{"compound": "In2B2PSb3", "space_group": "P3m1, No. 156", "method": "PET-MAD-S 1.6 (machine-learned potential)", "remark": "without LO-TO splitting", "highest optical phonon frequency at Γ [cm^-1]": 649}
{"compound": "Mn3Co4Si", "space_group": "I4/mmm, No. 139", "method": "GGA-PBEsol", "remark": "without LO-TO splitting", "highest optical phonon frequency at Γ [cm^-1]": 349}